Simulation summary

1. CoPd2Ni (P4/mmm): DFT-r2SCAN (remark: doubtful: it relaxed to a cell whose proportions differ from the given one's by over 8%; without LO-TO splitting) highest zone-center phonon 248 cm-1